Computed values

At the rigid-ion Morse (force field) level, SnGeSi2O8 (Cmm2) (+2.4% [100] uniaxial strain) shows a cell volume per atom of 9.6 Å³ per atom. At the PBEsol level, ordered AlAs0.5Sb0.5 (P3m1) (under biaxial strain of +2% in the (0001) plane, other dimensions fixed) shows a mean nearest-neighbour distance of 2.549 angstrom, a smallest first-neighbour distance of antimony of 2.646 angstrom and a longest Sb bond length in the first coordination shell of 2.690 angstrom. According to PBE+D3(BJ), 1T-HfS2 ((0001)-plane biaxial strain: -3%) has an E_strain of 22.50 meV atom⁻¹ and a mean biaxial stress (tension positive) of -5.769 GPa. According to PBE+D3(BJ), WMoS2Se2 (P3m1) (+1% biaxial strain in the (0001) plane) has a lowest Γ-point phonon frequency excluding acoustic modes (imaginary reported as negative) of 18.57 cm^-1.